The (0001) face of Au<sub>6</sub>Zn<sub>8</sub>Ga in No. 148 (film thickness 10.7 Å) was studied in GAM, where its density of states within about 0.2 eV of the Fermi level equals 0.365 states/eV per atom.
Within HSE12s, the (001) face of Zr<sub>4</sub>NbC<sub>4</sub> in No. 87 (film thickness 9.3 Å) is found to have a density of states within about 0.2 eV of the Fermi level of 0.365 states/eV per atom.
The (11-20) surface of Ni2AgCuAl6 in P3m1 (8.2 Å film) was studied in vdW-DF-cx, where its density of states within about 0.2 eV of the Fermi level equals 0.332 states/eV per atom.
Within r2SCAN+SOC, the (010) face of Mg<sub>2</sub>Y<sub>3</sub>Au<sub>3</sub>Zn in No. 38 (film thickness 6.5 Å) is found to have a density of states within about 0.2 eV of the Fermi level of 0.860 states/eV per atom.